compound	symmetry	system	functional	result
ScZr2C3	P-3m1	-	DFT-r2SCAN	highest magnetic moment on any atom 0.10 μB; magnetization 0.00 T; abs(P(EF)) 0.00 %; energy by which FM order is favored over the best competing order -23 meV per magnetic atom
YTa2O5N	Pc	(10-1) surface	DFT-r2SCAN	γ_surf 1.47 J/m2
MgTaN2	R-3m	-	DFT-r2SCAN	polarised reflectance contrast ΔR at 555 nm 1 points
YOF	P2/c	temperature: 300	Boltzmann equation in r2SCAN	average lattice thermal conductivity at 300 K (r2SCAN) 2.42 W/(m·K); mode-averaged phonon linewidth normalized by frequency at 300 K with the r2SCAN meta-GGA 3.5 %; off-diagonal share of the lattice thermal conductivity at 300 K from r2SCAN Boltzmann transport 35.72 %
Pt2SnSb2Te	P21	temperature: 300	r2SCAN+rVV10	four-phonon contribution to the total scattering rate of heat-carrying phonons at 300 K (BTE, r2SCAN) 3.5 %; phonon mean free path at 50% cumulative lattice thermal conductivity at 300 K (BTE, r2SCAN) 118.7 nm
CoAlO3	R3c	-	DFT-HSE06	calculated minimum direct band gap 3.89 eV
TmZr2Pt2AgSn3	P3m1	-	r2SCAN+rVV10	K0 124 GPa
Cd5OS4	I-4m2	-	Boltzmann equation in r2SCAN	lattice thermal conductivity (κxx + κyy + κzz)/3 at 300 K (r2SCAN, BTE) 5.89 W/(m·K); 300 K lattice thermal conductivity (LTC) in the lowest-κ direction from r2SCAN Boltzmann transport calculations 4.33 W/(m·K); lattice thermal conductivity anisotropy ratio κ_max/κ_min at 300 K (BTE, r2SCAN) 1.54; mean relative spectral width of the phonon modes at 300 K from Boltzmann transport theory at the r²SCAN level 1.27 %; off-diagonal share of the lattice thermal conductivity at 300 K from r2SCAN Boltzmann transport 2.04 %
ordered PbHf0.25Ti0.75O3	I4mm	-	DFT-HSE06	cell volume per atom 13.6 Å3/atom
ZnInAl3As4Se	R3m	-	DFT-HSE06	calculated minimum direct band gap 1.51 eV; bandgap calculated with spin–orbit coupling (SOC) 1.38 eV; D_calc 4.41 g cm⁻³; energy relative to the most stable decomposition products 23 meV per atom
BaPo	Fm-3m	temperature: 300	DFT-r2SCAN	lattice thermal conductivity along [001] at 300 K obtained by solving the BTE with r2SCAN force constants 5.59 W/(m·K)
LaSm2Th4N7	P63/mmc	-	r2SCAN, for the best-conducting or the mean polarisation	energy ħω_pl of the lowest plasma resonance (highest-conductivity or mean polarisation) 2.07 eV
ScTi4C4O	P4/nmm	-	DFT-r2SCAN	cell volume per atom 10.4 Å3/atom
PtTe	P63mc	-	r2SCAN+D4	G 16 GPa; Young's modulus E 45 GPa
LaMn2NTe2	Imm2	-	DFT-r2SCAN	K0 51 GPa
Cs5NiO2(O2)2	P1	-	r2SCAN+U	G 9 GPa; Young's modulus E 25 GPa